Calculated properties

formula	symmetry	method	effective electron mass in the a direction [m_0]	me* along c [m_0]	electron effective mass along the b axis [m_0]
Rb2PtAs2	Cmcm	r2SCAN+rVV10	0.26	1.4	4.3